First-principles data

When L21 MgNi₂Sn is calculated with PBEsol, the average DOS within approximately ±0.2 eV of the Fermi level is 0.495 states/eV per atom, the ⟨vF⟩ is 6.522 10⁵ m/s, the Voigt–Reuss–Hill shear modulus is 53.80 GPa, the E_VRH is 141.8 GPa, the single-crystal elastic constant C11 is 163.6 GPa and the single-crystal elastic constant C12 is 113.0 GPa.

When CdHf₅ [No. 189] is calculated with rSCAN, the average DOS within approximately ±0.2 eV of the Fermi level is 0.681 states/eV per atom.

We ran PBE on CuPdNiSn [No. 216] and found that its average DOS within approximately ±0.2 eV of the Fermi level is 0.496 states/eV per atom and its ⟨vF⟩ is 7.040 10⁵ m/s.

We ran vdW-DF-cx on InTaCSn [No. 156] (pressure: 0.5 GPa) and found that its average DOS within approximately ±0.2 eV of the Fermi level is 0.447 states/eV per atom and its ⟨vF⟩ is 3.785 10⁵ m/s.

When MoAl2 [I4/mmm] is calculated with revPBE, the average DOS within approximately ±0.2 eV of the Fermi level is 0.956 states/eV per atom and the ⟨vF⟩ is 2.988 10⁵ m/s.

We ran LDA on Mn₃Co₃Sn₂ [No. 38] and found that its average DOS within approximately ±0.2 eV of the Fermi level is 1.363 states/eV per atom, its spin polarization near the Fermi level is -25.84 % and its highest spin moment of any atom is 2.166 μB.

We ran PBE on Ta₂Zr₃Al [No. 155] and found that its average DOS within approximately ±0.2 eV of the Fermi level is 1.044 states/eV per atom.

When MoAg [No. 123] (-1.2% equibiaxial strain in (001)) is calculated with AM05, the average DOS within approximately ±0.2 eV of the Fermi level is 0.644 states/eV per atom, the ⟨vF⟩ is 5.989 10⁵ m/s and the average in-plane stress (σxx + σyy)/2 (tensile > 0) is -5.003 GPa.

We ran PBE on Ir and found that its average DOS within approximately ±0.2 eV of the Fermi level is 0.926 states/eV per atom and its ⟨vF⟩ is 7.824 10⁵ m/s.

We ran PBEsol on NbW₂CN₂ [No. 187] (-2.4% equibiaxial strain in (0001)) and found that its average DOS within approximately ±0.2 eV of the Fermi level is 0.278 states/eV per atom, its E_strain is 32.03 meV atom⁻¹ and its average in-plane stress (σxx + σyy)/2 (tensile > 0) is -21.52 GPa.

When ThInTe [No. 129] (constrained to the ThBiTe lattice) is calculated with TPSS, the average DOS within approximately ±0.2 eV of the Fermi level is 0.603 states/eV per atom.

When TaNbC₂ [No. 156] (constrained to the TaNbN₂ lattice) is calculated with PBE, the average DOS within approximately ±0.2 eV of the Fermi level is 0.673 states/eV per atom and the ⟨vF⟩ is 3.998 10⁵ m/s.

When ThPd2H2 [P6/mmm] is calculated with r²SCAN+rVV10, the average DOS within approximately ±0.2 eV of the Fermi level is 0.395 states/eV per atom.

We ran LDA on Al₄C₂Ge [No. 160] and found that its average DOS within approximately ±0.2 eV of the Fermi level is 0.266 states/eV per atom.

We ran TPSS on TaNbN₂ [No. 156] and found that its average DOS within approximately ±0.2 eV of the Fermi level is 0.250 states/eV per atom and its ⟨vF⟩ is 3.374 10⁵ m/s.

When alpha-Zr [P63/mmc] is calculated with PBEsol, the average DOS within approximately ±0.2 eV of the Fermi level is 1.022 states/eV per atom, the ⟨vF⟩ is 3.338 10⁵ m/s, the polarization-averaged intraband plasma energy is 4.120 eV, the unscreened plasma energy in the basal plane is 3.961 eV, the free-carrier plasma energy in the c direction is 4.420 eV and the ρ0λ averaged over transport directions is 12.68 10⁻¹⁶ Ω m².

When AlB2-type HfB₂ [No. 191] (+2.4% equibiaxial strain in (0001)) is calculated with PBEsol, the average DOS within approximately ±0.2 eV of the Fermi level is 0.111 states/eV per atom, the E_strain is 20.18 meV atom⁻¹ and the average in-plane stress (σxx + σyy)/2 (tensile > 0) is 13.46 GPa.

When rock-salt TiC [No. 225] is calculated with PBE, the average DOS within approximately ±0.2 eV of the Fermi level is 0.150 states/eV per atom and the ⟨vF⟩ is 5.655 10⁵ m/s.

We ran r2SCAN on PtFe [No. 221] (remark: not the ground state) and found that its average DOS within approximately ±0.2 eV of the Fermi level is 1.026 states/eV per atom, its ⟨vF⟩ is 3.968 10⁵ m/s, its spin polarization near the Fermi level is -73.57 % and its highest spin moment of any atom is 3.181 μB. Experimentally, PtFe (CuAuI type, P4/mmm) has an ordered moment of 2.8 μB (for Fe, 300 K, atomically ordered).

We ran LDA on As4S3Te3 [Immm] (on the lattice of Sb4S3Te3) (remark: doubtful: a control may not isolate what it is meant to, or may not be quite as described) and found that its average DOS within approximately ±0.2 eV of the Fermi level is 0.557 states/eV per atom.

We ran PBEsol on Ni₂GeSi [No. 26] (-1% equibiaxial strain in (010)) and found that its average DOS within approximately ±0.2 eV of the Fermi level is 0.286 states/eV per atom, its E_strain is 2.220 meV atom⁻¹ and its average in-plane stress (σxx + σyy)/2 (tensile > 0) is -2.912 GPa.

We ran PBE on Co4HfZrSi4 [C2/m] (-0.8% biaxial strain in the (001) plane) and found that its average DOS within approximately ±0.2 eV of the Fermi level is 0.554 states/eV per atom, its E_strain is 1.949 meV atom⁻¹ and its average in-plane stress (σxx + σyy)/2 (tensile > 0) is -2.905 GPa.

When ZrNb₃Si₄ [No. 6] is calculated with RPBE, the average DOS within approximately ±0.2 eV of the Fermi level is 0.569 states/eV per atom.

We ran SCAN on CsCl-type LuAg and found that its average DOS within approximately ±0.2 eV of the Fermi level is 0.521 states/eV per atom and its ⟨vF⟩ is 6.957 10⁵ m/s.